Computed values

PET-OMat-S+D3(BJ) (machine-learned potential) run on zirconium trisulphide (No. 11), +1.5% axial strain in the [010] direction finished: energy relative to the unstrained structure = 1.898 meV atom⁻¹, uniaxial normal stress (compression negative) = 1.979 GPa
CHGNet 0.3.0 (machine-learned potential) run on ZrNi2P2 (No. 139), biaxially strained by -1% in the (100) plane finished: energy relative to the unstrained structure = 1.402 meV atom⁻¹, mean in-plane stress σ∥ (positive = tensile) = -1.819 GPa
SevenNet-0 (machine-learned potential) run on SrCaAu2Ga2 (No. 164), uniaxial [1-100] strain of +1.5%, laterally clamped finished: energy relative to the unstrained structure = 1.443 meV atom⁻¹, uniaxial normal stress (compression negative) = 1.262 GPa
r2SCAN meta-GGA run on trirutile magnesium ditantalate, biaxially strained by -3% in the (001) plane finished: energy relative to the unstrained structure = 23.88 meV atom⁻¹, mean in-plane stress σ∥ (positive = tensile) = -11.51 GPa
SevenNet-l3i5 (machine-learned potential) run on CaPdAlSi2 (I-4m2), +1.2% biaxial strain in the (100) plane finished: energy relative to the unstrained structure = 2.453 meV atom⁻¹, mean in-plane stress σ∥ (positive = tensile) = 1.805 GPa
PET-OMat-S (machine-learned potential) run on Ga3AlN3As (P3m1), +2.4% shear strain between [1-100] and [11-20] finished: energy relative to the unstrained structure = 1.416 meV atom⁻¹, shearing stress = 1.382 GPa
rigid-ion Morse (force field) run on TiGeO4 (No. 65), +1.5% axial strain in the [001] direction finished: energy relative to the unstrained structure = 2.761 meV atom⁻¹, uniaxial normal stress (compression negative) = 5.868 GPa
rVV10 run on zirconium(IV) molybdate (No. 12), +1.12% [100]/[010] shear strain finished: energy relative to the unstrained structure = 0.237 meV atom⁻¹, shearing stress = 0.447 GPa